Simulation summary

compound & case & theory & remark & result \\
\hline
a-InGaZnO₄ obtained at a quenching rate of 270 K ps⁻¹ & Zn atom (bonded to 4 O; 3.00 Å from the defect) at interstitial H (charge -1; as a hydroxyl; nearest metals Ga at 2.4 Å, In at 2.6 Å, In at 2.6 Å, Zn at 3.0 Å and Ga at 3.2 Å) & HSE06 on r2SCAN geometries & such values missed their lab check; a learned potential made the glass; it may ionize in a larger cell; metals trap two of the electrons, and in HSE06 such forms are almost never as stable as charge +1; includes a lasting rearrangement of the glass & nuclear quadrupole coupling constant C_Q of ⁶⁷Zn 19.7 MHz \\
glassy SiO₂ of low density & one Ne atom, closest guest–host pair Ne···O at 3.08 Å, in one cell's bottleneck centred 3.08 Å from the nearest atom of the glass without the guest & PBE0-D3(BJ) on r2SCAN+rVV10 geometries & not checked against measurements; the glass is a bond-switching model; the barrier is only a lower bound for its path; a lower path may be missing; the top is approximate, as no saddle converged & gas permeation barrier, taken as the maximum insertion energy along the easiest path through the glass with respect to the free gas -0.06 eV; percolation barrier for diffusion through the glass, measured from the deepest site 0.02 eV \\